Within ωB97M-V//ωB97X-D3(BJ), the gas-phase dissociation SnMe(NMe2)2⁻ → Sn(NMe2)2 + CH3⁻ (remark: not checked against measurements) is found to have a 0 K dissociation energy of 2.91 eV.